Calculated properties

LAK run on HLuO₂ (space group Pa3̄) finished: volume = 10.3 Å³ per atom
GFN1-xTB (tight binding) run on ordered Hf₀.₂₅Ti₀.₇₅O₂ (space group Cmmm), +1% uniaxial strain along [100] finished: volume = 9.7 Å³ per atom